With DFT (r2SCAN), we obtain for cubic PbSc₃N (Pm3̄m) a bulk modulus of 111 GPa.
Calculations on hexagonal Bi₂GaLa (P6/mmm) with r²SCAN+rVV10 yield a formation energy per atom of -0.69 eV/atom.